Computed values

When Pt6Si2Ti [P-6, no. 174] is calculated with PET-OMat-S (machine-learned potential), the bulk elastic modulus is 202 GPa.